Calculated properties

Within r²SCAN+rVV10, NH2/NH3-terminated AlN(0001) (3:1, one ligand on every top Al) after NH2-to-Br exchange at 1.0 sites/nm² (lateral cell area of 1.00 nm²) (remark: from a provisional projection; the polar slab has an unscreened field) is found to have a mean ICOHP of the intact Al–N back bonds before modification, for surface Al bonded to 1 Br of the added atoms of -5.57 eV and a post-modification mean ICOHP of surviving back bonds to N at surface Al bonded to 1 added Br of -5.77 eV.